{"compound": "monoclinic Ti3ZrSi3Ge", "space_group": "Pm", "system": "-1.5% biaxial strain parallel to (010)", "method": "DFT-PBE", "electronic density of states near the Fermi level (within about 0.2 eV) [states/eV per atom]": 0.275, "E(ε) − E(0) [meV atom⁻¹]": 5.771, "mean in-plane stress (negative in compression) [GPa]": -4.064}
{"compound": "hexagonal CdGeSe2", "space_group": "P-6m2", "method": "DFT (LDA)", "electronic density of states near the Fermi level (within about 0.2 eV) [states/eV per atom]": 0.489}